DFT results

Compound  Case  Method  Remark  Reaction energy of the ligand's uptake [eV]
fluorinated monoclinic ZrO2(-111), with 18.0 F per nm²  reaction ZrCl2* + F* + SiCl4(g) → ZrCl3* + SiFCl3(g) at a top Zr atom (originally bonded to 6 F; already out on the surface, 6.4 Å from its lattice site), in a rebuilt form of the surface, 1.33 nm² cell  r2SCAN+rVV10  not checked against measurements; the surface has many rebuilt forms, and lower ones may exist; the surface is metastable, as it has a lower form  -0.29
β-ZrF₄ (100) surface  reaction Zr(OH)* + F* + H2O(g) → Zr(OH)2* + HF(g) at a top Zr atom (originally bonded to 6 F), lateral cell area of 1.54 nm²  RPBE//r2SCAN+rVV10  not checked against measurements  0.40